Calculated properties

| formula | case | theory | remark | estimated asymptotic outward kinetic energy of Br for an initial recoil energy of 5.03 eV [eV] | estimated asymptotic outward kinetic energy of Br for an initial recoil energy of 5.397 eV [eV] |
|---|---|---|---|---|---|
| clean Si(100)-p(2×2) buckled-dimer surface after addition of 1.7 HBr per nm² | recoil ejection of Br from the surface, outermost Br atom with 1 Br-Si bond to the surface, recoil along the outward surface normal, 1.18 nm² cell, 0 K | r²SCAN molecular dynamics | not checked against measurements | 0.26 | 0.67 |